We ran r2SCAN+rVV10 on the reaction O-H* + SiH2Me2 → O-SiHMe2* + H2 (first ligand exchange) on α-cristobalite SiO2(101) surface with 4.9 single silanol groups/nm² (simulation cell of area 1.63 nm²) and found that its slab HOMO energy vs. vacuum after reaction (any gas-phase product removed) is -7.64 eV, its lowest unoccupied eigenvalue of the final-state slab (E_vac = 0, any gas-phase product removed) is -1.41 eV and its outward dipole of the supercell after the reaction and removal of any gaseous by-product, minus that of the pre-reaction surface is 0.15 e Å.

We ran r2SCAN+rVV10 on the etch step Cl2(g) → Cl (held as an anion, near the surface but with no covalent bond to it) + Cl (on the site's own Si and its neighbour Si), with the surface's Si-Si (the named bond) parted (the first reaction of Cl2 near the Si-Si dimer bond of (*Si)2(*SiCl)SiCl; biaxially strained by -2%) on (2×1)-reconstructed Si(100) surface with each dimer atom capped by a single Cl (in-plane cell area of 1.14 nm²) (remark: its k-points omit Γ, so the gap may be too wide) and found that its energy of the highest occupied state of the initial slab, referenced to vacuum is -6.03 eV and its position of the slab's lowest empty level prior to reaction, with the vacuum level set to zero is -4.59 eV.

We ran r2SCAN+rVV10 on the reaction O-H* + MgCp2 → O-Mg(C5H5)* + CpH (first ligand exchange) on hydroxylated α-Al2O3(0001) surface bearing 5.1 terminal OH and 5.1 bridging OH per nm² (simulation cell of area 1.37 nm²) and found that its energy of the slab's highest occupied state with respect to vacuum prior to reaction is -7.48 eV and its slab ε_LUMO referenced to the vacuum level (before reaction) is -1.76 eV.